Calculated properties

r²SCAN run on 4H-SiC in No. 186, silicon-site scandium adjacent to a hydrogen interstitial (Sc(Si)–H(i)), polytype 4H, total charge Q = -2, local symmetry Cs finished: mean H–Si distance over 3 neighbors of the defect H atom in a 96-site cell with one k-point = 1.842 Å, total spin magnetic moment = 0 Bohr magnetons